DFT results

- CoAlGe [P4/nmm], -1% biaxial strain in the (110) plane: r2SCAN+rVV10 volume 13.8 Å³ per atom
- CsLi2TeI [No. 107]: LDA volume 30.6 Å³ per atom
- Pb5Si3 [No. 8]: r2SCAN+SOC volume 32.5 Å³ per atom
- NaHgBiF6 [No. 143]: SevenNet-l3i5 (machine-learned potential) volume 13.7 Å³ per atom